[DFT-r2SCAN] Ca4Sr3 [#139], neutral calcium-site vacancy (V_Ca) (next to 8 Ca and 6 Sr), 35-atom supercell: mean radial displacement of the defect's first coordination shell (positive outward) = -0.052 Å, max. displacement of host atoms = 0.324 Å
[DFT (LDA)] Cd3Zn5Te8 [Pmm2], Bi substituting for Te (site 5 of 6), 1 in 16 (remark: doubtful: it includes the strain energy of another functional's geometry): substitution energy E_sub = 1.7 eV
[HISS] AgCo2 [#164]: electronic density of states near the Fermi level (within about 0.2 eV) = 0.177 states/eV per atom, DOS spin polarization near EF = 8.38 %, maximum atom-resolved spin moment = 2.269 μB
[DFT-r2SCAN] Ti6CN2 [P42/mnm], P substituting for N, 1 in 8: substitution energy E_sub = 3.0 eV
[DFT-HSE06] (1 0 0) AuAsTe surface [#2], film thickness 11.8 Å: calculated E_gap = 0.0 eV
[PBEsol+D3(BJ)] BiSn3LiTe5, (11-20) surface slab, thickness ≈ 9 Å, indices referred to the ordered cell, Ge substituted for the outermost Sn: electron affinity (EA) = 4.0 eV
[DFT-r2SCAN] Pd3Pt5 [#123]: electronic density of states near the Fermi level (within about 0.4 eV) = 1.497 states/eV per atom
[HSE06+D3(BJ)] ordered WVS2.5Se1.5 [#156], aluminum incorporated on the tungsten sublattice (Al_W) (site 2 of 2), 1-in-6 replacement: total spin moment ms of the cell = 8.119 μB, maximum atom-resolved spin moment = 1.210 μB